Within r²SCAN, Ti6NbAl5 (Cmmm, #65) (+1.6% biaxial strain parallel to (010)) is found to have a longest Ti–X distance (X = first-shell neighbor) of 3.405 Å and an εzz (z normal to the (010) plane) of -1.020 %.
ordered Hf0.5Zr0.25Ti0.25Se2 (P2, #3) (-0.8% biaxial strain parallel to (100)) was studied in r2SCAN+D3(BJ), where its longest Ti–X distance (X = first-shell neighbor) equals 2.588 Å and its εzz (z normal to the (100) plane) equals 0.373 %.
Within r²SCAN, Ti2Mo2CN (Imm2) (-3% biaxial strain in the (100) plane) is found to have a longest Ti–X distance (X = first-shell neighbor) of 2.152 Å and an εzz (z normal to the (100) plane) of 2.959 %.
Within r²SCAN, CoTi2S4 (C2/m, #12) (P = 6 GPa) is found to have a longest Ti–X distance (X = first-shell neighbor) of 2.453 Å and a relative volume variation of -4.921 %.
Within r²SCAN, ZrTi2PtSi4 (Pm) (+1.6% biaxial strain in the (001) plane) is found to have a longest Ti–X distance (X = first-shell neighbor) of 2.810 Å and an εzz (z normal to the (001) plane) of -2.188 %.
Within GGA-PBEsol, Ti2NbCo3 (Amm2, #38) (P = 2.5 GPa) is found to have a longest Ti–X distance (X = first-shell neighbor) of 2.865 Å and a relative volume variation of -1.418 %.
CrTi2HfN4 (Cmmm, #65) was studied in GGA-PBEsol, where its longest Ti–X distance (X = first-shell neighbor) equals 2.125 Å.
Within r²SCAN, TiNb4 (C2/m, #12) (uniaxial strain ε = +0.8% along [100]) is found to have a longest Ti–X distance (X = first-shell neighbor) of 3.288 Å and an average transverse strain of -0.278 %.
Within HSE, In2Ti2O7 (C2/m, #12) (-1% biaxial strain parallel to (001)) is found to have a longest Ti–X distance (X = first-shell neighbor) of 1.880 Å and an εzz (z normal to the (001) plane) of 1.090 %.
Within r²SCAN, Ti8SiGeC4S2 (Imm2) (at 16 GPa) is found to have a longest Ti–X distance (X = first-shell neighbor) of 2.106 Å and a relative volume variation of -7.426 %.
Zr2SnTiTe8 (C2/m, #12) (+1.5% biaxial strain parallel to (001)) was studied in r2SCAN+D3(BJ), where its longest Ti–X distance (X = first-shell neighbor) equals 2.848 Å and its εzz (z normal to the (001) plane) equals -1.675 %.
Within r²SCAN, TiNb11 (Immm, #71) (P = 4 GPa) is found to have a longest Ti–X distance (X = first-shell neighbor) of 2.844 Å and a relative volume variation of -2.230 %.